Computed values

ωB97M-V/SMD//B3LYP-D4 run on second intermediate in the aqueous cleavage of the Ge-Ge bond of Ge(GeH3)(OH)2-GeH3 (a cluster model of germanium) by HF2⁻, no further explicit waters, etchant at 1 mol/L, associative path; at this point: with the bond broken and a new group on the center finished: central Ge atomic charge (IAO) = 1.40 e, IAO partial charge of the leaving germanium atom = -0.39 e, Ge-F Wiberg bond order (new bond) = 0.58
ωB97M-V/SMD//B3LYP-D4 run on second intermediate in the aqueous cleavage of the Ge-Ge bond of Ge(OH)2-Ge on an edge of a ten-atom cage cut from germanium and capped with H, as on a (100) face (a cluster model of germanium) by HF2⁻, 3 further explicit waters, etchant at 1 mol/L, associative path; at this point: with the bond broken and a new group on the center finished: central Ge atomic charge (IAO) = 1.38 e, IAO partial charge of the leaving germanium atom = -0.39 e, Ge-F Wiberg bond order (new bond) = 0.61